V3Cr3Mn2 [Pmmm] was studied in r²SCAN, where its electrons per atom (filled shells, V 3d) equals 3.9, its band centre from the Fermi level (filled shells, V 3d) equals -1.73 eV, its electrons per atom (filled shells, Cr 3d) equals 5.1, its band centre from the Fermi level (filled shells, Cr 3d) equals -2.00 eV, its electrons per atom (filled shells, Mn 3d) equals 5.8 and its band centre from the Fermi level (filled shells, Mn 3d) equals -2.44 eV. MgZnSi [F-43m, No. 216] was studied in r²SCAN, where its electrons per atom (filled shells, Zn 3d) equals 10, its band centre from the Fermi level (filled shells, Zn 3d) equals -7.86 eV, its electrons per atom (filled shells, Si 3p) equals 4.4 and its band centre from the Fermi level (filled shells, Si 3p) equals -3.09 eV. Tl$_{2}$Cu$_{3}$(SeO$_{3}$)$_{6}$ [P-1, No. 2] was studied in r²SCAN+U, where its electrons per atom (filled shells, Tl 6s) equals 0.8, its band centre from the valence band top (filled shells, Tl 6s) equals -5.32 eV, its electrons per atom (filled shells, Tl 6p) equals 0.8, its band centre from the valence band top (filled shells, Tl 6p) equals -3.58 eV, its electrons per atom (filled shells, Cu 3d) equals 9.2 and its band centre from the valence band top (filled shells, Cu 3d) equals -3.22 eV. SrIr$_{2}$ [P6$_{3}$/mmc, No. 194] was studied in r²SCAN, where its electrons per atom (filled shells, Ir 5d) equals 8.1 and its band centre from the Fermi level (filled shells, Ir 5d) equals -2.57 eV. Sm2US5 [Pnma] was studied in r²SCAN, where its electrons per atom (filled shells, Sm 5d) equals 1.8, its electrons per atom (filled shells, U 6d) equals 2.4, its electrons per atom (filled shells, U 5f) equals 2.8, its band centre from the valence band top (filled shells, U 5f) equals -1.04 eV, its electrons per atom (filled shells, S 3p) equals 4.6 and its band centre from the valence band top (filled shells, S 3p) equals -3.27 eV. Within r²SCAN, SrCu$_{6}$Al$_{6}$ [Immm, No. 71] is found to have an electrons per atom (filled shells, Cu 3d) of 9.7, a band centre from the Fermi level (filled shells, Cu 3d) of -3.53 eV, an electrons per atom (filled shells, Al 3p) of 2.5 and a band centre from the Fermi level (filled shells, Al 3p) of -3.54 eV. Within r²SCAN, La$_{3}$Co$_{2}$Ge$_{4}$ [C2/m, No. 12] is found to have an electrons per atom (filled shells, La 5d) of 2.1, a band centre from the Fermi level (filled shells, La 5d) of -2.28 eV, an electrons per atom (filled shells, La 4f) of 0.2, a band centre from the Fermi level (filled shells, La 4f) of -1.53 eV, an electrons per atom (filled shells, Co 3d) of 7.8 and a band centre from the Fermi level (filled shells, Co 3d) of -2.04 eV. Within r²SCAN+rVV10, Ba3GeO [Imma] is found to have an electrons per atom (filled shells, O 2p) of 5.3 and a band centre from the valence band top (filled shells, O 2p) of -3.76 eV.